DFT results

| crystal | space group | system | functional | remark | result | experimental value |
|---|---|---|---|---|---|---|
| langasite (La3Ga5SiO14) | P3 | - | DFT-r2SCAN | - | calculated band gap 4.5 eV | - |
| Hf2TaC3 (hafnium tantalum carbide) | Pnma | - | revTPSS | - | volume 12 Å³ per atom | - |
| BiSc3Te2 | Cmcm | - | DFT-PBEsol | - | density 6.53 g/cm³; energy above competing phases -3 meV/atom; states at Fermi level 0.58 per eV per atom | - |
| PdPt2Bi2 | R-3m | - | DFT-r2SCAN | - | net magnetic moment 0.0 μB per atom | - |
| Zr5NiSb3 | P63/mcm | (11-20) surface, no spin | DFT-r2SCAN | - | work function 4.0 eV | - |
| rock-salt lead selenide | - | - | DFT-HSE06 | - | calculated least direct gap 0.72 eV | smallest direct gap 0.29 eV (rocksalt, 300 K) |
| MgIrO4 (magnesium iridium oxide) | P21/c | (10-1) surface | DFT-r2SCAN | - | work function 6.3 eV | - |
| HoClF2 | P42/mnm | - | r²SCAN+rVV10 | - | volume 20 Å³ per atom | - |
| Fe2TiAl | Fm-3m | - | DFT-r2SCAN | - | density 6.38 g/cm³; energy above competing phases 43 meV/atom; states at Fermi level 0.78 per eV per atom | - |
| Li4SrN2 | I41/amd | - | DFT-r2SCAN | - | net magnetic moment 0.0 μB per atom | - |
| carbon dioxide (CO2) | P42/mnm | nitrogen at the oxygen position | the study of a defect (r²SCAN+rVV10, along one configuration coordinate) | relaxed again to a volume 9% smaller than its try's | defect's Huang-Rhys factor 2.6; room-temperature width of the acceptor's emission band 0.589 eV | - |
| Bi4Te3Se3 | Cm | - | DFT-HSE06 | - | calculated least direct gap 0.51 eV; calculated band gap with spin-orbit coupling 0.28 eV | - |
| AgHg2InTe4 | I-42m | neutral Hg vacancy, Hg-rich | r²SCAN+rVV10 | - | formation energy 0.9 eV | - |
| Sm2BiO2 (samarium bismuth oxide) | I4/mmm | (001) surface | r²SCAN+rVV10 | - | work function 5.4 eV | - |
| ScPd2Si (scandium palladium silicide) | Pnma | - | DFT-r2SCAN | - | volume 16 Å³ per atom | - |
| PdV2O6 (palladium vanadium oxide) | C2/c | - | DFT-r2SCAN | - | density 4.03 g/cm³; energy above competing phases 21 meV/atom; cohesive energy 5.42 eV/atom | - |